Simulation summary

- tetragonal Ir3 Ru1 [No. 123], keeping the FeIr3 lattice: DFT-HSE06 density of states within about 0.4 eV of the Fermi energy 0.706 states/eV per atom, largest normal-mode wavenumber at the simulation cell's Brillouin-zone center 253.6 1/cm